Simulation summary

HISS gives interstitial H near the interface of pseudomorphic Si0.75Ge0.25 on Si(001) (6.8 Å into the Si from interface 1, bonded to 2 Si at charge +1, bonded to 1 Si at charge -1, Fermi level at the VBM of Si0.75Ge0.25, against H2 molecules) (remark: one site in one model; not checked against measurements) a formation energy (q = +1) of 0.97 eV, a formation energy (q = 0) of 1.88 eV and a formation energy (q = -1) of 2.51 eV.

RPBE//r2SCAN+rVV10 gives the reaction Mg (adatom) + Ga (top layer) → Mg (top layer) + Ga (adatom) (an adatom's exchange into the top layer) on clean GaP(110) (1.25 nm² cell) (remark: not checked against measurements) an energy change of the reaction of 0.21 eV and a ΔE to the best-site product found of -0.36 eV.

RPBE//rev-vdW-DF2 gives an adlayer of Cp on Si-terminated tetragonal MoSi2(112) (cell cross-section 1.24 nm^2) (remark: not checked against measurements) an adlayer formation energy per adsorbate at 0.8/nm², with gaseous CH4 and H2 as reference states of 6.44 eV, an adlayer formation energy per adsorbate at 1.6/nm², with gaseous CH4 and H2 as reference states of 6.48 eV, an adlayer formation energy per adsorbate at 2.4/nm², with gaseous CH4 and H2 as reference states of 6.52 eV, an adlayer formation energy per adsorbate at 3.2/nm², with gaseous CH4 and H2 as reference states of 6.50 eV, an adlayer formation energy per adsorbate at 4.0/nm², with gaseous CH4 and H2 as reference states of 6.70 eV and an adlayer formation energy per adsorbate at 4.8/nm², with gaseous CH4 and H2 as reference states of 6.99 eV.

optB88-vdW//rev-vdW-DF2 gives the reaction Ta(CH3)3Cl2* + H* → Ta(CH3)2Cl2* + CH4* on Al-terminated Al3Ta(110) (remark: this method puts whole depositions too far uphill; an adsorbed state has a lower form, perhaps behind a barrier) a ΔE of reaction with adsorbates at infinite separation of -2.24 eV.

HSE06-D3(BJ)//r2SCAN+rVV10 gives the reaction O-H* + Hf(NEtMe)4 → O-Hf(NEtMe)3* + HNEtMe (Hf(NEtMe)4 = tetrakis(ethylmethylamido)hafnium) on Cu2O(100) with 5.6 bridging OH per nm² (a model of copper's native oxide) (1.43 nm² cell) (remark: not checked against measurements) an adsorbed-product state energy with respect to the isolated reactants of -2.45 eV, a ΔE_rxn (separated reactants → separated products) of -2.04 eV and a ΔE_des (gaseous product) of 0.41 eV.

HSE06 ΔSCF on r2SCAN+rVV10 geometries predicts that a Cl atom (bonded to Si, and to Zr of the surface) of intact adsorbed SiMe3Cl on hydroxylated monoclinic ZrO2(-111), with 4.5 bridging OH per nm² (coverage 0.75 per nm²) (remark: its lab check passed, but had no case like this; at best metastable, as a reacted form is lower) has a binding energy Eb of the chlorine 2p3/2 level with respect to the vacuum level of the surface without adsorbates (calibrated to one measured line) of 204.78 eV.

PBE0-D3(BJ)//ωB97X-D3(BJ) predicts that the ionizing electron–Rh(PF3) collision yielding PF3⁺ + Rh + 2e in the gas phase (remark: not checked against measurements; a ground state's spin is unsure; an atom's spin-orbit lowering may be too small) has a 0 K thermochemical limit for the reaction of 13.35 eV.

r2SCAN+rVV10 on r2SCAN geometries predicts that an extra Ru atom in amorphous ZrO2 (charge +2, mean over cells) (remark: not checked against measurements; a learned potential made the glass; an electronic state is unsure; a lower path may be missing) has an Em for migration 10 Å away from the lowest-energy site of 3.77 eV.

r2SCAN-D4//ωB97X-D3(BJ) predicts that the reactant complex of the gas-phase reaction HfCp2Cl2 + SiH3OH → Hf(OSiH3)Cp2Cl + HCl (singlet; second reactant: a molecular model of a lone silanol, in its smallest model; surface modeled: silica) (remark: not checked against measurements) has a relative enthalpy ΔH at 298 K (isolated reactants taken as zero) of -27.4 kJ mol⁻¹.

DFT (r2SCAN) gives an O atom (bonded to 1 In and 2 Ga; 3.11 Å from the defect) at an O vacancy (charge 0; the missing O was bonded to 2 In, 1 Ga and 1 Zn; nearest metals Ga at 1.5 Å, Zn at 2.2 Å, In at 2.3 Å, In at 2.8 Å and Ga at 3.3 Å) in amorphous InGaZnO4 (cooled at 270 K/ps) (remark: not checked against measurements; a learned potential made the glass; with the core hole its sign may differ) an initial-state O 1s core-level shift (CLS) from the mean O binding energy in the defect-free film of -0.12 eV and an O 1s binding energy shift in the initial-state approximation, relative to the same atom without the defect of -0.29 eV.

rev-vdW-DF2 gives the reaction Ru(hfac)* + O* → Ru(CF3C(O)CC(CF3)O)* + OH* on Ru(0001) (hfac: hexafluoroacetylacetonate) (remark: the barrier may be far too high, as the path may not begin at the reactant's lowest pose) a TS C···H distance (bond cleavage) of 1.42 angstrom, a hydrogen-oxygen distance in the activated complex (bond being formed) of 1.30 angstrom, a modulus of the imaginary harmonic frequency of the transition structure on a rigid slab of 1482 1/cm, a net Bader charge of the adsorbate at the transition state of -1.59 e and a ΔE_ZPE‡ for the forward reaction of -0.16 eV.

B3LYP-D4/C-PCM predicts that aqueous-phase water attack on the phosphosilicate glass (PSG) model cluster PO(OH)2-OPO(OH)2 with rupture of the P–O bond (direct mechanism in pure water, no adduct, 3 extra explicit H2O) (remark: this method missed its lab check) has a Gibbs free energy rise ΔG (25 °C, between the two barrier-defining points of ωB97M-V) of 123.2 kJ mol⁻¹.

optB88-vdW//rev-vdW-DF2 predicts that RhCl(CO)* → Rh(CO)* + Cl* on Rh(111) (remark: this method puts whole depositions too far uphill) has a ΔE of reaction with adsorbates at infinite separation of 0.35 eV.

RPBE on r2SCAN geometries gives Ta on Ru's site in amorphous Ru37Ta37N26 (mean over sites) (remark: not checked against measurements; a learned potential made the glass; some hops differ from the host atom's; only 2 sites gave a value; sites were chosen for an easy hop of the host's atom) a binding energy to a neighboring Ru vacancy (positive = attractive) of 0.21 eV.

r2SCAN ΔSCF gives Pb replacing Hf in monoclinic HfO2 (charge 0, atom: Hf with 7 O at 2.04 to 2.25 Å, 3.5 Å from the defect) (remark: such values missed their lab check, which had only other elements; the frozen core may make Hf's shifts 10 to 20% too large) a Hf 4f core-electron binding energy shift (ΔCEBE) relative to the pristine lattice of -0.08 eV, a Hf 4f BE shift due to initial-state effects, relative to the perfect lattice of -0.08 eV and a final-state relaxation contribution to the Hf 4f BE shift from the perfect-lattice value of 0.00 eV.

optB86b-vdW on r2SCAN geometries predicts that Cu replacing Si in WSi2 (No. 139) (remark: not checked against measurements; may not be converged with the cell's size) has a heat of solution of copper (references: bulk Cu and bulk Si) of 1.03 eV.

ωB97M-V//ωB97X-D3(BJ) gives the gas-phase dissociation CH2FCl⁻ (in loosely held pieces) → CH2Cl⁻ + F (remark: not checked against measurements) a D(0 K) of 4.33 eV.

ωB97M-V//r2SCAN+rVV10 gives the reaction O-SiH2(NHtBu)* + H2O → O-SiH2(OH)* + tBuNH2 (co-reactant's ligand exchange; following O-H* + SiH2(NHtBu)2 → O-SiH2(NHtBu)* + tBuNH2; the grafted Si is bonded to one O of the surface) on amorphous SiO2 surface bearing 4.1 OH groups per nm² (periodic surface cell, 1.45 nm²) (remark: r2SCAN+rVV10 missed its lab check on barriers; a higher saddle may lie on the way; one patch of a glass that a learned potential made) a ΔE‡ (from the adsorbed state) of 0.27 eV, an ETS relative to separated reactants of -0.15 eV and an overall reaction barrier, maximum energy rise from any state to a subsequent state, including product desorption of 0.27 eV.

r2SCAN+rVV10 gives a (111) superlattice of perovskite SrTiO3 and SrHfO3 (2 and 2 cation planes in turn, stress-free, space group Pc) (remark: not checked against measurements) a Ti effective coordination number of 6, a maximum Ti displacement from the ideal position of 0.03 angstrom, a mean distance between hafnium and its coordinating neighbours of 2.060 angstrom, a shortest Hf–X bond (X = any bonded atom) of 2.043 angstrom, a Hf effective coordination number of 6 and a maximum Hf displacement from the ideal position of 0.03 angstrom.

r2SCAN ΔSCF on r2SCAN+rVV10 geometries gives an N atom (bonded to 2 C and Zr, and to Ir of the surface; one of 2 alike) of intact adsorbed Zr(NMe2)4 on Ir(111) (clean surface) (adsorbate coverage of 0.98 per nm²) (remark: its lab check passed, but had no case like this) a N 1s binding energy (referenced to the Fermi level, calibrated to one measured line) of 397.92 eV.

LAK on r2SCAN geometries predicts that an O atom (bonded to 2 In, 1 Ga and 1 Zn; 2.68 Å from the defect) at an O vacancy (charge +2; the missing O was bonded to 1 In and 2 Ga; nearest metals In at 2.1 Å, Ga at 2.6 Å, Ga at 2.7 Å, Zn at 3.2 Å and In at 3.3 Å) in amorphous In-Ga-Zn-O (In:Ga:Zn = 2:1:1) (remark: such values missed their lab check; a learned potential made the glass) has a NQCC C_Q for ¹⁷O of -2.59 MHz.

scalar-relativistic PBE0 gives a two-atom system of uncharged Sc and Kr in free space (pair energy minus the sum of the isolated-atom energies, lowest state found) (remark: not checked against measurements) an interaction energy ΔE_int at 0.6 Å of 763.6 eV, an interaction energy ΔE_int at 0.7 Å of 476.8 eV, an interaction energy ΔE_int at 0.8 Å of 310.0 eV, an interaction energy ΔE_int at 0.9 Å of 203.4 eV, an interaction energy ΔE_int at 1 Å of 134.4 eV and an interaction energy ΔE_int at 1.1 Å of 91.65 eV.

r2SCAN + one-dimensional multiphonon theory with HSE06 coupling predicts that a Se-vacancy complex in diamond cubic Si (spin-polarized, total moment 1 μB at charge state +1 and 2 μB at charge state 0) (remark: the spin is unsure; the carrier changes its orbital on the way; from an extrapolated curve; other routes probably dominate; such values missed their lab check badly, and real capture can be far faster) has a direct multiphonon electron capture cross-section at 300 K, charge state +1 of 2e-15 cm².

r2SCAN ΔSCF gives an O atom (neighbours Ga at 1.84 Å (which has 4 O), Ga at 1.91 Å (3 O), Ga at 1.96 Å (5 O); 3.35 Å from the defect) at an O vacancy holding one H (charge -1; as H on metal; the missing O was bonded to 3 Ga; nearest metals Ga at 1.6 Å, Ga at 1.8 Å, Ga at 2.1 Å, Ga at 3.4 Å and Ga at 3.4 Å) in amorphous gallium-zinc oxide (5:1 Ga:Zn) (remark: not checked against measurements; a learned potential made the glass; metals trap two of the electrons, and in HSE06 such forms are almost never as stable as charge +1; without the cell's charged background, about 0.2 eV higher per unit of positive charge) a ΔEB(O 1s) with respect to the pristine-film O average of -0.23 eV.

HSE06 on r2SCAN geometries gives a Ga atom (bonded to 5 O; 2.86 Å from the defect) at interstitial H (charge -1; as H on metal; nearest metals Zn at 1.6 Å, Ga at 2.2 Å, Zn at 2.7 Å, Ga at 2.9 Å and In at 3.0 Å) in amorphous In-Ga-Zn-O (In:Ga:Zn = 1:3:2) (remark: such values missed their lab check; a learned potential made the glass; usually not the lowest form at this charge) a C_Q (e²qQ/h) of ⁷¹Ga of -12.4 MHz.

r2SCAN+rVV10 predicts that an inhibitor layer of CF3COOH (bound by CF3COOH + OH* → C2O2F3* + H2O) on a-Al2O3 with an OH site density of 7.2 sites/nm² (surface cell area 1.11 nm², 0.9 molecules nm⁻²) (remark: one patch of a glass that a learned potential made; the slab has a lower form) has a van der Waals footprint of the molecules as a fraction of the surface area of 0.19, a largest pinhole diameter of 9.0 angstrom and an average layer height above the surface, taken at the molecules' uppermost atoms of 2.2 angstrom.

harmonic transition-state theory on RPBE//rev-vdW-DF2 predicts that the reaction Hhfac* → hfac* + H* on Cu(111) (Hhfac: hexafluoroacetylacetone (enol), hfac: hexafluoroacetylacetonate) has a log10 of the reverse reaction rate per site in s⁻¹ at unit coverages and 300 °C of 7.7 and a log10 γ at 300 °C, γ = reaction probability per gas-surface collision of -15.4.

ωB97M-V/SMD//B3LYP-D4 gives the oxidation of the Ga–P bond in the GaP cluster model Ga(OH)2(H2O)-PH2 by H2O2 in aqueous solution (stepwise oxidative pathway, 1 M etchant, 3 added explicit waters) (remark: this method missed its lab check; includes the metal's uptake of water; the metal may hold too few waters) an electronic energy of the reactant complex relative to the isolated reactants of -73.7 kJ mol⁻¹, an electronic energy of the first intermediate relative to the separated reactants (with the bond whole and no new group other than water on the metal after the oxidant has split) of -383.3 kJ/mol, an electronic energy at the second saddle point (forming Ga···O bond) with the separated reactants taken as zero of -370.1 kJ mol⁻¹, an electronic energy of the second intermediate relative to the separated reactants (with the bond whole and a new group other than water on the metal after the oxidant has split) of -385.1 kJ/mol, a third-step (Ga–P bond scission) transition-state electronic energy relative to the reactants at infinite separation of -380.8 kJ mol⁻¹ and an Eel(product complex) − Eel(separated reactants) of -404.8 kJ mol⁻¹.

DFT (r2SCAN) gives Ag on N's site in HfN (Fm-3m) (rich limits set by the pure elements or spontaneous vacancies, ignoring other compounds) (remark: not checked against measurements) a solution energy of Ag under Hf-rich conditions, relative to bulk Ag of 5.68 eV and a solution energy of Ag under N-rich conditions, relative to bulk Ag of 6.57 eV.

r2SCAN-D4//PBE0-D3(BJ) predicts that the gas-phase reaction NH2CH2CH2NH2 → CH2CHNH2 + NH3 (remark: not checked against measurements) has an enthalpy change for the reaction at 298 K of 24.9 kJ mol⁻¹.

ωB97M-V without VV10//ωB97X-D3(BJ) predicts that gaseous Si(allyl)Cl3 (name: (allyl)trichlorosilane) (remark: not checked against measurements) has a mean static electronic polarisability of 15.1 Å3.

HSE06 on r2SCAN+rVV10 geometries gives the polar Pca2₁ phase of HfO2 with 25 cat.% Zr (no applied stress, one quasirandom Hf24Zr8O64 supercell, lowest-energy route found for polarity inversion of 32 f.u., path unconstrained) (remark: not checked against measurements) an energy barrier for polarization reversal of 70.0 meV per formula unit.